When the added Co atom (originally bonded to 4 Cl) carrying 2 CO on (10-14) surface of CoCl2 with one extra CoCl2 unit (cell area 1.49 nm²) is calculated with r²SCAN+rVV10, the q_Bader(Co) is 1.03 e, the net Bader charge of all ligands is 0.00 e, the Δz(Co), outward positive is 0.67 Å, the shortest Co–surface bond length is 2.24 Å and the remaining back-bond count of the Co atom to the surface is 3.